Computed values

Sr2Pd4GaGe3 (space group P-4m2); r2SCAN meta-GGA; optical absorption per unit volume of a small spherical particle in water between 400 and 700 nm: 38 μm²/μm³; optical absorption per unit volume of a small spherical particle in water between 700 and 1350 nm: 4.6 μm²/μm³
Ni15CuAl4 (space group P4/mmm); r2SCAN meta-GGA; ρ × λ (worst axis): 19.7 ×10⁻¹⁶ Ω m²; transport spin polarization Pt: 20 %